First-principles data

DFT (r2SCAN) predicts that Sc2InAlN4 (space group P2/m) has a formation energy of -1.34 eV/atom.

DFT-PBEsol predicts that LaZrCo2Si2 (space group P-3m1, no. 164) has a formation energy of -0.74 eV/atom.

MS1 predicts that La3CuAl3Si2 (space group P-62m) has a formation energy of -0.54 eV/atom.

optB88-vdW gives Pt4SeS3 (space group I-42m, no. 121) a formation energy of -0.42 eV/atom.

hybrid DFT (HSE06) gives LaPtZnAl2 (space group I4mm, no. 107) a formation energy of -0.88 eV/atom.

DFT (LDA) predicts that Zr3Ti5N4 (space group Imm2, no. 44) (remark: doubtful: it includes the strain energy of another functional's geometry) has a formation energy of -1.55 eV/atom.

PET-OMAD-S (machine-learned potential) gives Sb4AlN5 (space group R3m, no. 160) a formation energy of 0.28 eV/atom.

DFT-PBEsol gives CdAlSbSe (space group R3m, no. 160) a formation energy of -0.37 eV/atom.

DFT-PBEsol predicts that Ru4Zr3Ge (space group Im-3m, no. 229) has a formation energy of -0.61 eV/atom.

DFT (LDA) gives ScGeTe (space group P4/nmm) a formation energy of -0.89 eV/atom.

hybrid DFT (HSE06) predicts that Al5NAs2PSb (space group Cm) has a formation energy of -0.54 eV/atom.

PET-OMAD-S (machine-learned potential) predicts that Y3GaAlSb5 (space group R3m, no. 160) has a formation energy of -0.31 eV/atom.

DFT (LDA) predicts that YZnPO (space group P4/nmm, no. 129) (remark: doubtful: it includes the strain energy of another functional's geometry) has a formation energy of -2.03 eV/atom.

optB86b-vdW gives LaRu2GeAs (space group I4mm, no. 107) a formation energy of -0.73 eV/atom.

hybrid DFT (HSE06) predicts that BaNbNiAs2 (space group I-4m2, no. 119) (remark: doubtful: it includes the strain energy of another functional's geometry) has a formation energy of -0.83 eV/atom.

DFT (LDA) gives CoPdNi4 (space group P3m1, no. 156) (remark: doubtful: it includes the strain energy of another functional's geometry) a formation energy of 0.09 eV/atom.